First-principles data

HSE06 on r2SCAN+rVV10 geometries gives wurtzite Zn0.67Mg0.33O with La on 12.5% of the cation sites and compensating vacancies on 6.25% of the cation sites (stress-free, one quasi-random Zn23Mg16La6O48 cell) (remark: this method missed its lab check) a calculated energy band gap (counting any defect levels) of 3.24 eV.
r2SCAN+rVV10 gives zinc blende Al0.75Sc0.25N with Si on 2.08% of the cation sites and C on 2.08% of the anion sites (stress-free, one quasi-random Al35Sc12SiCN47 cell) (remark: the same calculation in HSE06 missed its lab check) a calculated energy band gap (counting any defect levels) of 2.76 eV.
HSE06 on r2SCAN+rVV10 geometries predicts that polar orthorhombic (Pca21) ZrO2 with Ca on 6.25% of the cation sites and W on 6.25% of the cation sites (stress-free, one quasi-random Zr28Ca2W2O64 cell, uniform polarization reversal through the tetragonal structure) has a calculated energy band gap (at the transition state) of 4.24 eV.
HSE06 on r2SCAN+rVV10 geometries predicts that Y,H-codoped monoclinic ZrO2 (P21/c) with Y on 6.25% of cation sites and H on 3.12% of anion sites (stress-free, one quasi-random Zr30Y2O62H2 cell) (remark: not checked against measurements) has a calculated energy band gap (counting any defect levels) of 5.35 eV.
HSE06 on r2SCAN+rVV10 geometries predicts that polar orthorhombic (Pca21) Hf0.75Zr0.25O2 with Ti on 3.12% of the cation sites (stress-free, one quasi-random Hf23Zr8TiO64 cell) (remark: not checked against measurements) has a calculated energy band gap (counting any defect levels) of 4.66 eV.
HSE06 on r2SCAN+rVV10 geometries gives anion-substituted WZ Zn0.67Mg0.33O ([Se] = 4.17% of anions) (stress-free, one quasi-random Zn32Mg16O46Se2 cell, lowest unconstrained path found for polarization reversal in 48 formula units) a calculated energy band gap (at the transition state) of 2.96 eV.
HSE06 on r2SCAN+rVV10 geometries gives polar orthorhombic (Pca21) HfO2 with Al on 6.25% of the cation sites and Nb on 6.25% of the cation sites ((001) film at -2% biaxial strain, one quasi-random Hf28Al2Nb2O64 cell, uniform polarization reversal with the polar and spacer layers swapping roles) a calculated energy band gap (at the transition state) of 4.67 eV.
r2SCAN+rVV10 gives layered hexagonal (held flat) AlN with Zn on 16.7% of the cation sites and Zr on 16.7% of the cation sites (clamped to the wurtzite phase's (0001) plane at -1% biaxial strain, one quasi-random Al32Zn8Zr8N48 cell) (remark: the same calculation in HSE06 missed its lab check) a calculated energy band gap (counting any defect levels) of 1.23 eV.
HSE06 on r2SCAN+rVV10 geometries predicts that monolayer PtSe2 on a polar monolayer of CuGaP2Se6 (√3×√3 on 1×1 cells, rotated by 30°, the polar layer strained to fit, the polar layer's dipole away from PtSe2, which lies on its side without the Cu) (remark: not checked against measurements) has a calculated energy band gap of 1.37 eV.
DFT-LDA gives (Sr, Ta):ZrO2, antipolar orthorhombic Pbca, Sr/(all cations) = 3.12%, Ta/(all cations) = 6.25% (stress-free, one quasi-random Zr29Ta2SrO64 cell) (remark: not checked against measurements) a calculated energy band gap (counting any defect levels) of 3.48 eV.
DFT-LDA predicts that Sr/Nb co-doped tetragonal HfO2 (P42/nmc) with 3.12% Sr and 6.25% Nb on the cation sites (stress-free, one quasi-random Hf29Nb2SrO64 cell) (remark: not checked against measurements; the tetragonal cell is distorted, and is tetragonal only on average) has a calculated energy band gap (counting any defect levels) of 3.30 eV.
r2SCAN+rVV10 gives Be-Ge co-doped h-BN-like GaN (16.7% Be, 16.7% Ge of cation sites), constrained to be planar (stress-free, one quasi-random Ga32Be8Ge8N48 cell) (remark: the same calculation in HSE06 missed its lab check) a calculated energy band gap (counting any defect levels) of 1.37 eV.